DFT results

| compound | case | theory | remark | result |
|---|---|---|---|---|
| amorphous InGaZnO4 (cooled at 270 K/ps) | O atom (neighbours Ga at 1.89 Å (which has 4 O), Zn at 1.95 Å (3 O), Zn at 2.08 Å (4 O), In at 2.20 Å (6 O); 2.5 Å from the defect) at interstitial H (charge 0; as H on metal; nearest metals Zn at 1.7 Å, Zn at 1.9 Å, In at 2.7 Å, Ga at 2.9 Å and Ga at 3.1 Å) | DFT-r2SCAN | a learned potential made the glass; the structure isn't a minimum in HSE06; this form is never the stable one in HSE06 | net s spin on the atom (in its PAW sphere) 0.001 electrons; net p spin on the atom (in its PAW sphere) 0.051 electrons |
| non-crystalline Ga2O3 | O atom (neighbours Ga at 1.83 Å (which has 4 O), Ga at 2.05 Å (6 O), Ga at 2.08 Å (4 O), Ga at 2.14 Å (5 O); 2.99 Å from the defect) at an O vacancy (charge +1; the missing O was bonded to 3 Ga; nearest metals Ga at 1.9 Å, Ga at 2.3 Å, Ga at 2.9 Å, Ga at 3.2 Å and Ga at 3.5 Å) | LAK on r2SCAN geometries | a learned potential made the glass; this form is never the stable one in HSE06 | net s spin on the atom (in its PAW sphere) 0.007 electrons; net p spin on the atom (in its PAW sphere) 0.048 electrons |
| amorphous In-Ga-Zn oxide (In:Ga:Zn = 2:1:2) | Zn atom (neighbours O at 1.90 and 1.98 Å; H at 1.61 Å; nearest metal In at 2.82 Å; 1.61 Å from the defect) at an O vacancy holding one H (charge 0; as H on metal; the missing O was bonded to 2 In and 1 Zn; nearest metals Zn at 1.8 Å, In at 2.1 Å, In at 2.4 Å, Zn at 2.9 Å and Ga at 3.6 Å) | LAK on r2SCAN geometries | a learned potential made the glass; this form is never the stable one in HSE06 | net s spin on the atom (in its PAW sphere) 0.030 electrons; net p spin on the atom (in its PAW sphere) 0.059 electrons; net d spin on the atom (in its PAW sphere) 0.010 electrons |
| amorphous GaZnO_x (Ga/Zn = 5/1) | H atom (neighbours Ga at 1.55 Å (which has 3 O); nearest O at 2.71 and 2.76 Å) at an O vacancy holding one H (charge 0; as H on metal; the missing O was bonded to 3 Ga; nearest metals Ga at 1.9 Å, Ga at 1.9 Å, Ga at 2.0 Å, Ga at 3.6 Å and Zn at 3.7 Å) | DFT-r2SCAN | a learned potential made the glass; this form is never the stable one in HSE06 | net s spin on the atom (in its PAW sphere) 0.026 electrons |